compound & space group & system & theory & computed band gap E$_g$ [eV] \\
\hline
rhombohedral perovskite mercury titanate & R-3c, #167 & +2% uniaxial deformation along [1-100] & HSE03 & 2.49 \\